Calculated properties

Q: What does PET-OMat-S (machine-learned potential) give for Sc4SiS4 in Cc?
A: The GH is 29.68 GPa, the E_VRH is 78.97 GPa, the isotropic Poisson ratio (VRH) is 0.330, the vL (polycrystal) is 6.092 km s⁻¹, the transverse sound velocity vt of the polycrystalline aggregate is 3.066 km s⁻¹ and the Debye temperature derived from elastic moduli is 379.3 K.

Q: What does SevenNet-l3i5 (machine-learned potential) give for Nb3MoN3 in Immm, #71?
A: The GH is 91.45 GPa, the E_VRH is 248.6 GPa, the isotropic Poisson ratio (VRH) is 0.359, the vL (polycrystal) is 7.059 km s⁻¹, the transverse sound velocity vt of the polycrystalline aggregate is 3.310 km s⁻¹ and the Debye temperature derived from elastic moduli is 486.7 K.

Q: What does CHGNet 0.3.0 (machine-learned potential) give for Y3GaO6 in R3, #146?
A: The GH is 42.80 GPa, the E_VRH is 116.1 GPa, the elastic constant C11 is 238.5 GPa, the elastic constant C12 is 132.3 GPa, the elastic constant C13 is 93.01 GPa and the elastic constant C33 is 151.8 GPa.

Task: estimate the SevenNet-l3i5 (machine-learned potential) result for Al9Y3N2 in P-3m1, #164.
Answer: GH 24.61 GPa, E_VRH 62.90 GPa, elastic constant C11 78.35 GPa, elastic constant C12 44.13 GPa, elastic constant C13 19.71 GPa and elastic constant C33 101.7 GPa